Calculated properties

1. As₂MnNi₇Te₂ in I4/mmm: r2SCAN with spin–orbit coupling magnetic anisotropy energy density -0.18 MJ/m³, magnetic anisotropy ΔE -0.21 meV per magnetic atom
2. Cu2NiS3 in Imm2: r2SCAN with spin–orbit coupling magnetic anisotropy energy density 0.14 MJ/m³, magnetic anisotropy ΔE 0.091 meV per magnetic atom